DFT results

PBEsol predicts that the (001) surface of LaMnSi2 in Cmcm (6.0 Å film) has a density of states within about 0.2 eV of the Fermi energy of 0.586 states/eV per atom, a spin polarisation in the vicinity of the Fermi level of -19.70 % and a largest local magnetic moment (spin contribution) of 2.639 μB.

WC gives BaSrZrTiO6 in F-43m a directional harmonic mean hole mass ⟨1/m$_h$*⟩⁻¹ of 1.189 m0.

SCAN predicts that a thin (0001)-oriented layer of Al$_2$O$_3$ (about 9 Å thick, with Ga for the outermost Al) has a valence band maximum below the vacuum level of 6.67 eV.

PBEsol predicts that a (001) film of AuCuFe2Bi2 (about 8 Å thick, with P for the outermost Bi) has a density of states within about 0.2 eV of the Fermi energy of 1.228 states/eV per atom, a spin polarisation in the vicinity of the Fermi level of -78.21 % and a largest local magnetic moment (spin contribution) of 3.065 μB.

HSE06@PBE gives the (111) face of cubic diamond (C) (6.2 Å film, hydrogen-capped) a valence band maximum below the vacuum level of 4.41 eV.

PBE+D3(BJ) gives a sheet of AuI in P42/ncm (1 layer) a directional harmonic mean hole mass ⟨1/m$_h$*⟩⁻¹ of 0.410 m0.

r²SCAN predicts that O substituting for N (site 3 of 3) in Zr6CN5 in P2/m (1 in 10) has a substitution energy E$_{sub}$ of -1.59 eV.

PBEsol gives trigonal ordered In$_{0.5}$Ga$_{0.5}$As in #156 a formation enthalpy of -0.22 eV/atom.